Relaxed structures from a DFT study of Ti on Pt's site at the coherent twin boundary on (111) in Pt (Fm-3m)

They can include metastable forms and reference structures, such as a clean host or a free molecule. Learned potentials proposed many of the starting structures, and made any amorphous part.

A guest at one site (Pt191Ti), relaxed in r2SCAN:
192
Lattice="8.3613 -4.8274 0 0 9.6548 0 0 0 36.4897" pbc="T T T"
Pt 5.549 -3.204 2.238
Pt 1.369 -0.79 2.192
Pt 4.162 -0.788 2.231
Pt 6.963 -0.829 2.231
Pt 0 1.581 2.192
Pt 2.812 1.623 2.238
Pt 5.598 1.617 2.231
Pt 1.399 3.998 2.231
Pt 4.2 4.04 2.231
Pt 6.992 4.037 2.192
Pt 0 6.408 2.238
Pt 2.763 6.444 2.231
Pt 6.967 -4.022 4.483
Pt 2.789 -1.61 4.514
Pt 5.568 -1.607 4.514
Pt 1.395 0.805 4.483
Pt 4.186 0.808 4.514
Pt 6.969 0.798 4.514
Pt 0 3.221 4.514
Pt 2.793 3.221 4.514
Pt 5.572 3.217 4.514
Pt 1.393 5.626 4.514
Pt 4.176 5.636 4.514
Pt 0 8.044 4.483
Pt 4.188 -2.418 6.795
Pt 6.971 -2.415 6.777
Pt 0 0 6.761
Pt 2.784 -0.002 6.777
Pt 5.574 0 6.787
Pt 1.39 2.412 6.777
Pt 4.174 2.41 6.795
Pt 6.967 2.417 6.777
Pt 0 4.836 6.795
Pt 2.787 4.827 6.787
Pt 5.577 4.825 6.777
Pt 1.394 7.245 6.777
Pt 5.575 -3.219 9.084
Pt 1.394 -0.805 9.077
Pt 4.181 -0.805 9.088
Pt 6.968 -0.803 9.088
Pt 0 1.609 9.077
Pt 2.786 1.608 9.084
Pt 5.573 1.609 9.088
Pt 1.393 4.024 9.088
Pt 4.18 4.022 9.088
Pt 6.968 4.023 9.077
Pt 0 6.438 9.084
Pt 2.788 6.436 9.088
Pt 4.181 -2.414 11.388
Pt 6.968 -2.415 11.384
Pt 0 0 11.38
Pt 2.786 0 11.384
Pt 5.574 0 11.389
Pt 1.393 2.413 11.384
Pt 4.181 2.414 11.388
Pt 6.969 2.415 11.384
Pt 0 4.827 11.388
Pt 2.787 4.827 11.389
Pt 5.575 4.828 11.384
Pt 1.393 7.242 11.384
Pt 6.968 -4.023 13.655
Pt 2.787 -1.609 13.657
Pt 5.575 -1.609 13.658
Pt 1.393 0.804 13.655
Pt 4.18 0.804 13.658
Pt 6.968 0.805 13.658
Pt 0 3.218 13.657
Pt 2.786 3.218 13.658
Pt 5.575 3.218 13.657
Pt 1.394 5.633 13.658
Pt 4.181 5.632 13.658
Pt 0 8.046 13.655
Pt 5.574 -3.218 15.931
Pt 1.393 -0.805 15.93
Pt 4.181 -0.805 15.932
Pt 6.968 -0.805 15.932
Pt 0 1.609 15.93
Pt 2.787 1.609 15.931
Pt 5.574 1.609 15.932
Pt 1.393 4.023 15.932
Pt 4.181 4.023 15.932
Pt 6.968 4.023 15.93
Pt 0 6.437 15.931
Pt 2.787 6.437 15.932
Pt 4.181 -2.414 18.208
Pt 6.968 -2.414 18.208
Pt 0 0 18.208
Pt 2.787 0 18.208
Pt 5.574 0 18.208
Pt 1.393 2.413 18.208
Pt 4.181 2.414 18.208
Pt 6.968 2.414 18.208
Pt 0 4.827 18.208
Pt 2.787 4.827 18.208
Pt 5.575 4.827 18.208
Pt 1.393 7.241 18.208
Pt 6.968 -4.023 20.485
Pt 2.787 -1.609 20.484
Pt 5.574 -1.609 20.484
Pt 1.393 0.805 20.485
Pt 4.181 0.805 20.484
Pt 6.968 0.805 20.484
Pt 0 3.218 20.484
Pt 2.787 3.218 20.484
Pt 5.574 3.218 20.484
Pt 1.393 5.632 20.484
Pt 4.181 5.632 20.484
Pt 0 8.046 20.485
Pt 5.575 -3.218 22.759
Pt 1.393 -0.804 22.761
Pt 4.18 -0.804 22.758
Pt 6.968 -0.805 22.758
Pt 0 1.608 22.761
Pt 2.787 1.609 22.759
Pt 5.575 1.609 22.758
Pt 1.394 4.022 22.758
Pt 4.181 4.023 22.758
Pt 6.968 4.023 22.761
Pt 0 6.437 22.759
Pt 2.786 6.437 22.758
Pt 4.181 -2.414 25.027
Pt 6.969 -2.415 25.032
Pt 0 0 25.035
Pt 2.786 0 25.032
Pt 5.574 0 25.027
Pt 1.393 2.413 25.032
Pt 4.181 2.414 25.027
Pt 6.968 2.415 25.032
Pt 0 4.828 25.027
Pt 2.787 4.827 25.027
Pt 5.575 4.827 25.032
Pt 1.393 7.242 25.032
Pt 6.968 -4.023 27.339
Pt 2.786 -1.608 27.331
Pt 5.573 -1.609 27.328
Pt 1.394 0.805 27.339
Pt 4.181 0.805 27.328
Pt 6.968 0.803 27.328
Pt 0 3.217 27.331
Pt 2.788 3.219 27.328
Pt 5.575 3.219 27.331
Pt 1.393 5.631 27.328
Pt 4.18 5.633 27.328
Pt 0 8.046 27.339
Pt 4.174 -2.41 29.621
Pt 6.967 -2.417 29.638
Pt 2.784 0.002 29.638
Pt 5.574 0 29.629
Pt 1.394 2.41 29.638
Pt 4.188 2.418 29.621
Pt 6.971 2.415 29.638
Pt 0 4.819 29.621
Pt 2.787 4.827 29.629
Pt 5.577 4.83 29.638
Pt 1.39 7.242 29.638
Pt 0 0 29.655
Pt 5.572 -3.217 31.901
Pt 1.395 -0.805 31.933
Pt 4.186 -0.808 31.902
Pt 6.969 -0.798 31.902
Pt 0 1.61 31.933
Pt 2.789 1.61 31.901
Pt 5.568 1.607 31.902
Pt 1.393 4.029 31.902
Pt 4.176 4.019 31.902
Pt 6.967 4.022 31.933
Pt 0 6.434 31.901
Pt 2.793 6.434 31.902
Pt 6.992 -4.037 34.224
Pt 2.812 -1.623 34.177
Pt 5.598 -1.617 34.185
Pt 1.369 0.79 34.224
Pt 4.162 0.788 34.185
Pt 6.963 0.829 34.185
Pt 0 3.247 34.177
Pt 2.763 3.21 34.185
Pt 5.549 3.204 34.177
Pt 4.2 5.615 34.185
Pt 1.399 5.657 34.185
Pt 0 8.074 34.224
Pt 6.989 -2.451 36.453
Pt 4.181 -2.414 36.453
Ti 0 0 36.453
Pt 2.744 0 36.453
Pt 5.574 0 36.453
Pt 1.372 2.377 36.453
Pt 4.181 2.414 36.453
Pt 6.989 2.451 36.453
Pt 0 4.827 36.453
Pt 2.787 4.827 36.453
Pt 5.617 4.827 36.453
Pt 1.372 7.278 36.453
